Si₂CN₄ (Aea2, #41), Co at the Si position (Co_{Si}), atoms exchanged with reservoirs of the pure elements by rev-vdW-DF2 with HSE06 band edges (remark: not checked against measurements) → midgap formation energy 4.73 eV, lowest-formation-energy charge state at midgap -1 e